| Compound | Theory | Remark | Electronic dielectric constant | Static dielectric constant |
|---|---|---|---|---|
| glassy Hf–Al–La–Ti–O (12 at.% Hf, 9.1 at.% Al, 8.3 at.% La, 6.9 at.% Ti and 63.8 at.% O) | r2SCAN+rVV10 | a learned potential made the glass | 4.06 | 18.6 |
| amorphous Si78Al14B8 oxynitride with 14% N | r2SCAN+rVV10 | a learned potential made the glass | 2.42 | 4.77 |
| glassy Hf–Zr–O (17.7 at.% Hf, 15.7 at.% Zr and 66.7 at.% O) | r2SCAN+rVV10 | a learned potential made the glass | 4.58 | 22.7 |
| amorphous Hf54Sc46 oxide | r2SCAN+rVV10 | a learned potential made the glass | 4.37 | 21.3 |
| glassy In–Mg–Sn–W–O (13.6 at.% In, 9.9 at.% Mg, 7 at.% Sn, 6.3 at.% W and 63.2 at.% O) | r2SCAN+rVV10 | a learned potential made the glass | 4.05 | 18.1 |
| amorphous Ge10Te90 oxide | r2SCAN+rVV10 | a learned potential made the glass | 4.58 | 23.1 |
| glassy Si–Al–Mg–B–O–N (15.5 at.% Si, 11.5 at.% Al, 10.2 at.% Mg, 7.1 at.% B, 29.6 at.% O and 26.2 at.% N) | r2SCAN+rVV10 | a learned potential made the glass | 3.17 | 8.07 |
| amorphous Ta62Zr27Si6Ba5 oxide | r2SCAN+rVV10 | a learned potential made the glass | 4.09 | 18.0 |
| amorphous Si76La24 oxynitride with 48% N | r2SCAN+rVV10 | a learned potential made the glass | 3.60 | 11.1 |
| glassy GeSeS (atomic ratio Ge:Se:S = 16:54:30) | r2SCAN+rVV10 | a learned potential made the glass | 5.56 | 6.73 |
| glassy La–Al–Zr–Hf–O (27.2 at.% La, 5.8 at.% Al, 3.9 at.% Zr, 1.9 at.% Hf and 61.2 at.% O) | r2SCAN+rVV10 | a learned potential made the glass | 4.14 | 26.5 |
| amorphous Zr36Ta30Ge22Te12 oxide | r2SCAN+rVV10 | a learned potential made the glass | 4.09 | 16.8 |
| glassy Al–Sr–Zr–O (29.8 at.% Al, 6 at.% Sr, 4.4 at.% Zr and 59.7 at.% O) | r2SCAN+rVV10 | a learned potential made the glass | 2.97 | 9.72 |
| glassy Hf–Te–O (29.3 at.% Hf, 4 at.% Te and 66.7 at.% O) | r2SCAN+rVV10 | a learned potential made the glass | 4.35 | 20.0 |
| amorphous Al68Mg32 oxynitride with 17% N | r2SCAN+rVV10 | a learned potential made the glass | 2.99 | 9.51 |
| amorphous Hf64Lu36 oxynitride with 50% N | r2SCAN+rVV10 | a learned potential made the glass | 5.74 | 23.8 |